Calculated properties

Compound & Symmetry & Method & Result \\
\hline
CCdN2 & R-3m, No. 166 & PBEsol, quasi-harmonic to first order & average linear thermal expansion coefficient at room temperature (PBEsol) 11.2 10⁻⁶/K; PBEsol mean coefficient of linear thermal expansion (CLTE) between 300 and 1000 K 12.1 10⁻⁶/K; PBEsol Grüneisen parameter γ at room temperature 1.33; (∂P/∂T)_V at room temperature from PBEsol 2.94 MPa/K \\
La3YSc4O12 & Pm & r2SCAN & density ρ 5.57 g cm⁻³; energy relative to competing phases 13 meV atom⁻¹; cohesive energy 7.13 eV atom⁻¹ \\
orthorhombic InLaO3 & - & r2SCAN & lattice thermal conductivity along the most conductive direction at room temperature (r2SCAN) 3.99 W/mK \\
GaNbSi & Cmcm, No. 63 & isotropic Eliashberg theory in r2SCAN & r2SCAN superconducting transition temperature from isotropic Eliashberg theory including any spin-orbit correction 0.0 K \\